DFT results

- Be2Zn3S3Te2 [R3m], +1.8% shear deformation between [0001] and [1-100]: DFT (r2SCAN) CBM effective mass 0.24 m_e
- CH7N7O4 [Pc], under 4 GPa: EV93 CBM effective mass 3.54 m_e
- Pt4Cd3Al [I4/mmm]: r2SCAN+SOC DOS within ~0.2 eV of E_F 0.238 states/eV per atom
- BAlN2 [Pca21], -3% isotropic strain within the (001) plane: DFT-PBEsol volume 7.5 Å³/atom
- ordered Ba0.25Sr0.75O2 [Fmmm], -3% axial strain in the [001] direction: hybrid DFT (HSE06) calculated bandgap energy 4.20 eV
- TlGaF6 [R-3]: DFT (LDA) calculated min. direct gap 2.887 eV
- Zr2Au4Ga3 [C2/m]: PET-MAD-S 1.6 (machine-learned potential) (remark: without LO-TO splitting) highest optical phonon frequency at Γ 210 cm^-1
- ordered Cd0.375Hg0.625Se0.5Te0.5 [R3m]: DFT (r2SCAN) density 6.943 g/cc, nearest-neighbor distance averaged over all atoms 2.723 Å, a 4.512 Å, unit cell dimension c 88.19 Å, average distance from the Hg site to its 4 nearest neighbors 2.764 Å
- Nb3WSi2C6 [P3m1], +3% shear deformation between [11-20] and [0001]: DFT (r2SCAN) energy relative to the unstrained structure 1.717 meV/atom, shear stress component 1.470 GPa
- NiW [Pm-3m]: PBEsol+SOC DOS within ~0.2 eV of E_F 1.351 states/eV per atom
- InTe [Fm-3m], -2% axial strain in the [110] direction: DFT (r2SCAN) DOS within ~0.2 eV of E_F 0.472 states/eV per atom, average band velocity magnitude at E_F 9.519 10⁵ m/s, energy relative to the unstrained structure 1.921 meV/atom, applied uniaxial stress (σ > 0 for tension) -1.000 GPa
- NiPdPt6Ge4 [Pm]: optPBE-vdW volume 15.9 Å³/atom